Simulation summary

| compound | symmetry | case | functional | remark | result |
|---|---|---|---|---|---|
| Sc₂AuGa₃ | P3m1, trigonal | neutral scandium interstitial, 36-atom supercell | r2SCAN+SOC | - | density of states within about 0.4 eV of the Fermi level 0.364 states/eV per atom |
| (110)-oriented Ba₄SbBr₅ surface | C2/m, monoclinic | t_film = 4.7 Å | HSE12 | - | calculated band gap 1.74 eV |
| PtPd₂Ni₅ | Pmm2, orthorhombic | neutral antisite palladium on the platinum sublattice, relative to the pure elements, supercell of 32 atoms | PET-OMat-S (machine-learned potential) | - | formation energy 0.31 eV |
| (11-20)-oriented YNi₄ZnSn₂ surface | R-3m, rhombohedral | t_film = 6.3 Å | r2SCAN | doubtful | density of states within about 0.2 eV of the Fermi level 0.570 states/eV per atom |